Simulation summary

We ran DFT-PBEsol on the indium niobium vanadium oxide In2NbVO8 in #3 and found that its avg. NN distance at the V site (6 neighbors) is 1.903 angstrom.
When the hafnium zirconium vanadium selenide Hf2ZrVSe8 in #12 is calculated with rev-vdW-DF2, the avg. NN distance at the V site (6 neighbors) is 2.563 angstrom.